DFT results

r2SCAN+rVV10 run on BiTaO4(010) deposited on BeS(110) finished: work of separation per unit area = 0.246 J/m², shortest interfacial contact distance = 3.34 Å, interface dipole potential = -0.274 eV
r2SCAN with hybrid band edges run on amorphous Ga0.7Hf0.3O1.65 on 4H-SiC (remark: a learned potential made the glass) finished: hole barrier height = 2.23 eV
r2SCAN with HSE06 band edges run on Pt3Ca/a-SiO2 stack (remark: a learned potential made the glass; doubtful) finished: p-SBH = 5.77 eV
r2SCAN+rVV10 with HSE06 band edges run on Rh(001)/Bi2O3(010) finished: n-SBH = 1.44 eV
r2SCAN+rVV10 with HSE06 band edges run on Mg2Ge(110)/CdZnTe2(100) [zincblende (110)] heterointerface finished: band offset VBM(Mg2Ge) − VBM(CdZnTe2) = 0.914 eV, band offset CBM(Mg2Ge) − CBM(CdZnTe2) = -0.194 eV
r²SCAN run on rhombohedral SrGa2As2O7 (R32) finished: incompressibility = 68 GPa
a dielectric-dependent hybrid + SOC run on BiScO3/K0.5Ag0.5TaO3 interface on a (001) K0.5Ag0.5TaO3 substrate finished: band offset VBM(BiScO3) − VBM(K0.5Ag0.5TaO3) = 0.702 eV, computed band gap E_g of BiScO3 = 3.58 eV, computed band gap E_g of K0.5Ag0.5TaO3 = 3.58 eV
r²SCAN run on orthorhombic Hf3NiC (Cmcm) finished: modulus of elasticity in shear = 90 GPa, elastic modulus = 228 GPa
r2SCAN+rVV10 with HSE06 band edges run on Ti(0001)/YF3(010) finished: n-SBH = 3.05 eV
r2SCAN+rVV10 with HSE06 band edges run on Bi2Se3(0001)/PbSe(100) heterointerface, fit 2 finished: band offset VBM(Bi2Se3) − VBM(PbSe) = -0.950 eV, band offset CBM(Bi2Se3) − CBM(PbSe) = -1.04 eV
r2SCAN+rVV10 with HSE06 band edges run on BaSnO3(100)/InP(100) heterointerface, fit 2 finished: band offset VBM(BaSnO3) − VBM(InP) = -2.05 eV, band offset CBM(BaSnO3) − CBM(InP) = -0.849 eV
HSE06 + SOC run on Al0.1875Ga0.8125N/Al0.4375Ga0.5625N interface on a (0001) Al0.1875Ga0.8125N substrate finished: band offset CBM(Al0.4375Ga0.5625N) − CBM(Al0.1875Ga0.8125N) = 0.294 eV, computed band gap E_g of Al0.1875Ga0.8125N = 3.60 eV, computed band gap E_g of Al0.4375Ga0.5625N = 4.08 eV